DFT results

methylated amorphous SiO2 (a model of SiOCH), with 2.8 Si-CH3 and 1.4 OH per nm², (1,3-cyclohexadiene)(p-cymene)ruthenium adsorbed on a full inhibitor layer of acetic acid (bound by AcOH + OH* → C2H3O2* + H2O; 0.7 per nm²), 1.45 nm² cell | rev-vdW-DF2//r2SCAN+rVV10 (remark: not checked against measurements; one patch of a glass that a learned potential made; the slab may have a lower form) | E$_{ads}$ of the molecule (negative = bound) -0.70 eV
bare (0001) face of ruthenium, trimethoxy(propyl)silane adsorbed, 1.01 nm² supercell | RPBE//r2SCAN+rVV10 (remark: not checked against measurements) | E$_{ads}$ of the molecule (negative = bound) 0.61 eV
a-Al$_{2}$O$_{3}$ slab with 7.2 surface OH per nm², Mo(CO)6 adsorbed on a full inhibitor layer of methanesulfonic acid (bound by MeSO3H + OH* → CH3SO3* + H2O; 3.6 per nm²), less one molecule per cell,, 1.11 nm² supercell | optB88-vdW//r2SCAN+rVV10 (remark: not checked against measurements; one patch of a glass that a learned potential made; the slab has a lower form) | E$_{ads}$ of the molecule (negative = bound) -0.84 eV
hydroxylated m-ZrO$_{2}$($\bar{1}$11) with 4.5 bridging OH/nm², tetrakis(ethylmethylamido)hafnium adsorbed, 1.33 nm² supercell | r2SCAN+rVV10 (remark: not checked against measurements; includes a rearrangement of the surface) | E$_{ads}$ of the molecule (negative = bound) -2.36 eV
β-Si$_{3}$N$_{4}$(0001) with mixed OH/NH termination (6.0 and 6.0 groups per nm², respectively), bis(dimethylamino)dimethylsilane adsorbed, 1.50 nm² supercell | ωB97M-V//r2SCAN+rVV10 (remark: not checked against measurements; the slab has a lower form) | E$_{ads}$ of the molecule (negative = bound) -0.95 eV
Cu$_{2}$O(100) surface bearing 5.6 bridging OH groups per nm², representing the native oxide of copper, (benzene)(1,3-cyclohexadiene)ruthenium adsorbed, 1.43 nm² supercell | rev-vdW-DF2//r2SCAN+rVV10 (remark: not checked against measurements) | E$_{ads}$ of the molecule (negative = bound) -0.74 eV
bare (110) face of tungsten, bis(cyclopentadienyl)dimethylhafnium adsorbed on a full inhibitor layer of (dimethylamino)trimethylsilane (bound by SiMe3(NMe2) → SiC5H14N* + ½ H2; 2.0 per nm²), less one molecule per cell,, 1.48 nm² supercell | rev-vdW-DF2//r2SCAN+rVV10 (remark: not checked against measurements) | E$_{ads}$ of the molecule (negative = bound) -1.60 eV
a-HfO$_{2}$ slab with 6.7 surface OH per nm², tricarbonyl(trimethylenemethane)ruthenium adsorbed on a full inhibitor layer of (dimethylamino)trimethylsilane (bound by SiMe3(NMe2) + H* → SiC3H9* + C2H7N; 2.5 per nm²), less one molecule per cell,, 1.19 nm² supercell | HSE06-D3(BJ)//r2SCAN+rVV10 (remark: not checked against measurements; one patch of a glass that a learned potential made) | E$_{ads}$ of the molecule (negative = bound) -0.91 eV